crystal  symmetry  method  bulk modulus [GPa]  measured
RuPd2NiGe2  P-4m2, #115  MACE-MPA-0 (machine-learned potential)  148  -
WPO5  P4/nmm, #129  PET-OMat-S (machine-learned potential)  168  -
VW2Si6  C2/m, #12  PBEsol  217  -
Y2HfB6  R-3m  r²SCAN  194  -
AlIn5P2As3Sb  P1, #1  PBE  52  -
Al2NP  R3m, #160  MACE-MPA-0+D3(BJ) (machine-learned potential)  115  -
CaY2TeSe3  Pm, #6  PET-OMat-S (machine-learned potential)  38  -
Rb2Pb2Sn2O7  P-3, #147  MACE-MPA-0 (machine-learned potential)  30  -
zinc-blende InAs  F-43m  LDA  60  bulk modulus = 60 GPa (zincblende)
Pd2Pt2SiGe3  Pm, #6  MACE-MPA-0 (machine-learned potential)  137  -
PbCdF4  R-3m, #166  PBE  79  -
MgZnGeS4  Imma  PBEsol  75  -